Computed values

| formula | functional | remark | result |
|---|---|---|---|
| P-4m2 HgCdTe2(001) [zincblende (100)] on F-43m InSb(100) | r²SCAN+rVV10 with dielectric-dependent hybrid r²SCAN band edges | not checked against measurements | valence offset (film less substrate) -0.27 eV; conduction offset (film less substrate) 0.16 eV |
| cubic InAs(110) covered by tetragonal CdZnTe<sub>2</sub>(112) [zincblende (110)], fit 2 | r²SCAN+rVV10 | not checked against measurements | valence offset (film less substrate) -0.01 eV; conduction offset (film less substrate) 1.08 eV |
| P63mc BeO(10-10) on Fm-3m LiI(100) | r²SCAN+rVV10 with HSE06 band edges | - | valence offset (film less substrate) -2.82 eV; conduction offset (film less substrate) 1.81 eV |
| tetragonal CdZnTe<sub>2</sub>(100) [zincblende (110)] covered by B3 AlSb(110), fit 3 | HSE06 | this method missed its lab check | valence offset (film less substrate) 0.33 eV; conduction offset (film less substrate) 0.35 eV |
| orthorhombic GeSe(100) covered by orthorhombic Si<sub>2</sub>CN<sub>4</sub>(100) | r²SCAN+rVV10 with HSE06 band edges | - | valence offset (film less substrate) -1.83 eV; conduction offset (film less substrate) 2.60 eV |
| hexagonal CaIn<sub>2</sub>P<sub>2</sub>(0001) covered by cubic C(110) | r²SCAN+rVV10 with HSE06 band edges | - | valence offset (film less substrate) -1.69 eV; conduction offset (film less substrate) 2.48 eV |
| cubic La<sub>2</sub>O<sub>3</sub>(110) covered by orthorhombic Sc<sub>2</sub>Se<sub>3</sub>(001) | r²SCAN+rVV10 with HSE06 band edges | - | valence offset (film less substrate) 1.53 eV; conduction offset (film less substrate) -2.13 eV |
| rhombohedral ZnTiO<sub>3</sub>(0001) covered by monoclinic In<sub>2</sub>Ge<sub>2</sub>O<sub>7</sub>(010) | r²SCAN+rVV10 with HSE06 band edges | - | valence offset (film less substrate) -0.17 eV; conduction offset (film less substrate) -1.05 eV |
| rhombohedral GeTe(11-20) covered by orthorhombic LaYO<sub>3</sub>(100) | r²SCAN+rVV10 with HSE06 band edges | - | valence offset (film less substrate) -3.55 eV; conduction offset (film less substrate) 2.10 eV |
| R-3m Ba2NF(0001) on P4/nmm LaOF(101) | r²SCAN+rVV10 with HSE06 band edges | - | valence offset (film less substrate) 3.35 eV; conduction offset (film less substrate) -1.20 eV |
| hexagonal CdSe(10-10) covered by orthorhombic Te<sub>2</sub>SO<sub>7</sub>(010) | r²SCAN+rVV10 with HSE06 band edges | - | valence offset (film less substrate) -3.07 eV; conduction offset (film less substrate) 0.30 eV |
| tetragonal SnO<sub>2</sub>(101) covered by monoclinic Nb<sub>2</sub>O<sub>5</sub>(100) | r²SCAN+rVV10 with HSE06 band edges | - | valence offset (film less substrate) 0.00 eV; conduction offset (film less substrate) 1.25 eV |
| rhombohedral ZnPdF<sub>6</sub>(01-12) covered by hexagonal ZnO(10-10) | r²SCAN+rVV10 with HSE06 band edges | - | valence offset (film less substrate) 2.44 eV; conduction offset (film less substrate) 1.06 eV |
| cubic CdS(100) covered by chalcopyrite MgGeAs<sub>2</sub>(001) | r²SCAN+rVV10 with dielectric-dependent hybrid r²SCAN band edges | not checked against measurements | valence offset (film less substrate) 1.18 eV; conduction offset (film less substrate) 0.26 eV |
| Pmc21 ScAlN2(110) [wurtzite (10-10)] on P-4m2 InGaP2(100) [zincblende (110)] | r²SCAN+rVV10 with HSE06 band edges | - | valence offset (film less substrate) -1.40 eV; conduction offset (film less substrate) 1.03 eV |
| monoclinic Bi<sub>2</sub>O<sub>3</sub>(010) covered by trigonal SrMg<sub>2</sub>Sb<sub>2</sub>(10-11) | r²SCAN+rVV10 with HSE06 band edges | - | valence offset (film less substrate) 2.17 eV |
| layered hexagonal MgMoN<sub>2</sub>(10-10) covered by hexagonal NaO(0001) | r²SCAN+rVV10 with HSE06 band edges | - | valence offset (film less substrate) -0.80 eV; conduction offset (film less substrate) 1.90 eV |
| Cmcm CaPtO3(010) on P63/mmc Zr2N2S(0001) | r²SCAN+rVV10 with HSE06 band edges | - | valence offset (film less substrate) -1.71 eV; conduction offset (film less substrate) -0.03 eV |
| orthorhombic OsAs<sub>2</sub>(010) covered by trigonal BaMg<sub>2</sub>Sb<sub>2</sub>(0001) | r²SCAN+rVV10 with HSE06 band edges | - | valence offset (film less substrate) 0.69 eV; conduction offset (film less substrate) 0.60 eV |
| monoclinic Te<sub>2</sub>O<sub>5</sub>(001) covered by trigonal La<sub>2</sub>O<sub>3</sub>(0001) | r²SCAN+rVV10 with HSE06 band edges | - | valence offset (film less substrate) 0.55 eV; conduction offset (film less substrate) 2.49 eV |
| InAs (110) [F-43m]/Cu2ZnGeS4 (110) [I-42m] | r²SCAN+rVV10 with HSE06 band edges | - | valence offset (film less substrate) 0.81 eV; conduction offset (film less substrate) -0.56 eV |
| Pnma BaCl2(100) on F-43m CdSe(110) | r²SCAN+rVV10 with HSE06 band edges | - | valence offset (film less substrate) -2.48 eV; conduction offset (film less substrate) 2.38 eV |
| tetragonal InGaAs<sub>2</sub>(001) [zincblende (100)] covered by tetragonal CdGeAs<sub>2</sub>(100), fit 3 | HSE06 | not checked against measurements | valence offset (film less substrate) 0.02 eV; conduction offset (film less substrate) -0.11 eV |
| tetragonal SmSF(001) covered by cubic GaP(100) | r²SCAN+rVV10 with HSE06 band edges | 4f levels left out | valence offset (film less substrate) 1.86 eV; conduction offset (film less substrate) 2.04 eV |